Calculated properties

| Formula | System | Functional | Remark | Result |
|---|---|---|---|---|
| surface formed when 4.7 Cl atoms per nm² are added to clean Ge(100) with p(2×2) dimer buckling | recoil ejection of Cl from the surface, Cl recoil perpendicular to and away from the surface, outermost site, 1 Cl–Ge surface bond, cell area 1.28 nm², 0 K | r²SCAN | this method missed its lab check on differences between elements' cohesive energies | frozen-atom removal energy (to take neutral Cl far away with every atom frozen) 3.54 eV |
| O vacancy near the amorphous La2O3/amorphous HfO2 interface | distance to interface 1 = 1.3 Å, in a-HfO2, nearest neighbors 3 × Hf, 1 × La | HSE | one site in one model; a nearby site is lower; a lower state of another sort isn't counted; includes a wider rearrangement of the stack; this method missed its lab check | effective correlation energy U (charge 0) 0.79 eV |
| SiH2(OH)-GeH3 + HF2⁻ + NH4⁺ reaction (aqueous, Si-Ge cleavage, SiGe cluster model) | 3 additional explicit water molecules, 1 M preassociated etchant, associative pathway | PBE0-D3(BJ)/SMD//B3LYP-D4 | this method missed its lab check; the change with temperature is unreliable; ωB97M-V's barriers for Ge and SiGe are far above those from measured etch rates | log10 of the Eyring rate per bond in s⁻¹ (80 °C, 1 mol/L of preassociated etchant) 3.6 |
| diffusion of the interstitial O along the coincidence interface of RuAl(110) with Ti(0001) | heterointerface cell of 10:18 surface cells at 5.3°, Ti lattice strained to fit by -2.2% and -4.2% | RPBE | the same calculation in r2SCAN missed its lab check; an idealized interface; the defect probably lies lower away from the interface | segregation energy from the same defect in bulk RuAl (negative if bound) -2.86 eV |